Computed values

At the PBEsol ΔSCF on r2SCAN+rVV10 geometries level, a surface Al atom (bonded to 3 N, and to Cl of the adsorbate; 1.7 Å below the adsorbate-free surface's top heavy atom; one of 2 alike) beside intact adsorbed TiCl4 on AlN(0001) with 3/4 ML of F (1 ML = one per top-layer Al atom) (surface coverage 1.00 nm⁻²) (remark: its lab check passed, but had no case like this; the slab has an unscreened polarization field; the slab's own field lowers the top's lines by roughly 0.55 eV against the substrate's; its calibration, in a metal, may not carry over; a bond of the surface opens) shows a core-level Al 2p3/2 binding energy (from the vacuum level of the adsorbate-free surface, calibrated to one measured line) of 80.11 eV. At the r2SCAN+rVV10 level, a gain peak (mostly the Ge-H stretch of GeH bonded to three Ge) in the infrared difference spectrum (after less before, reacting groups only, field normal to the surface, 20 cm-1 line width) of the step BH3(g) → BH2* + H* (at two bonded surface atoms (bare Ge and bare Ge)) on otherwise hydrogen-terminated Ge(110) surface (in-plane cell area of 1.4 nm²) (remark: not checked against measurements; the product may have lower forms) shows an infrared intensity gained (per cell, as that of one line of the same height) of 16 km/mol. According to DD-PBE0, the F dopant at the O site of amorphous In-Ga-O with cation ratio In:Ga = 1:2 (avg. over sites) (remark: a learned potential made the glass; not checked against measurements) has a Fermi level, counted upwards from the conduction band minimum, at which the ion takes two electrons and parts into a neutral O vacancy and a distant ion (charge +1) of 0.01 eV. According to r2SCAN ΔSCF on r2SCAN+rVV10 geometries, a C atom (bonded to O and Co) of intact adsorbed CoCp(CO)2 on clean monoclinic HfO2(-111) surface (surface coverage 0.76 nm⁻²) (remark: not checked against measurements; less sure, as electrons probably drifted into a level that the hole pulls down) has a core-level C 1s binding-energy shift (relative to C bonded to O and Co in gaseous CoCp(CO)2) of -1.25 eV and a final-state (screening) part of the C 1s shift (relative to C bonded to O and Co in gaseous CoCp(CO)2) of -1.68 eV. At the r2SCAN ΔSCF on r2SCAN+rVV10 geometries level, a surface Ti atom (bonded to 6 O; 1.5 Å below the adsorbate-free surface's top heavy atom) beside reacted NF3 (split into NO (with O from the slab, with no bond to the surface) and 3 × F (on Ti)) on hydroxylated anatase TiO2(001), with 4.7 terminal OH per nm² (coverage 0.78 per nm²) (remark: its lab check passed, but had no case like this; the real surface's full reconstruction is left out; other products may be lower; less sure for a transition metal in a compound) shows a core-level Ti 2p3/2 binding-energy shift (relative to the substrate's own line) of -0.05 eV, an initial-state part of the Ti 2p3/2 shift (relative to the substrate's own line) of -0.35 eV and a final-state (screening) part of the Ti 2p3/2 shift (relative to the substrate's own line) of 0.30 eV. At the optB88-vdW on rev-vdW-DF2 geometries level, an ordered monolayer of the sulfonic acid C8H18O3S (R-SO3H → RSO3* + ½ H2, R = octyl) on pristine Al(111) (remark: this kind of calculation missed its lab check) shows a packing density with the lowest energy per molecule (out of 3.63, 4.15 and 4.84) of 4.15 molecules/nm². At the DFT (PBEsol) level, the band of the bend of OH bonded to Si (mixed with the Si-O stretch of OH bonded to Si; motion of the slab's own bonds; 2 modes per cell) at the reacting site before the step O-HfBr3* + H → O-HfBr2* + HBr (earlier: HfBr4 binds at O-H and loses Br as HBr) on Q³ α-cristobalite SiO2(101) surface (4.9 SiOH nm⁻²) (in-plane cell area of 1.6 nm²) (remark: not checked against measurements; less sure, as it couples to atoms that were held) shows an infrared intensity (per cell, field normal to the surface) of 68 km/mol. According to HISS, a regular Sn-Al bond near the interface of amorphous Al2O3 on SnO(001) (0.7 Å into the SnO from interface 1, at a site bonded to 1 Al + 4 O) (remark: one site in one model; shallow levels aren't counted) has a stable charge across the gap of SnO of 0.00 e.